According to a collision-limit estimate on ωB97M(2)//PBE0-D3(BJ), the gas-phase reaction Ti(NHtBu)(OMe)3 → Ti(OMe)3 + NHtBu (remark: not checked against measurements) has a log10 of an upper bound on the high-pressure rate constant in s⁻¹ at 200 °C of -14.2, a log10 of an upper bound on the high-pressure rate constant in s⁻¹ at 300 °C of -7.9 and a log10 of an upper bound on the high-pressure rate constant in s⁻¹ at 400 °C of -3.5.
According to a collision-limit estimate on ωB97M(2)//PBE0-D3(BJ), the gas-phase reaction WF3Cl3 → WF2Cl3 + F (remark: not checked against measurements) has a log10 of an upper bound on the high-pressure rate constant in s⁻¹ at 200 °C of -25.9, a log10 of an upper bound on the high-pressure rate constant in s⁻¹ at 300 °C of -18.4 and a log10 of an upper bound on the high-pressure rate constant in s⁻¹ at 400 °C of -13.0.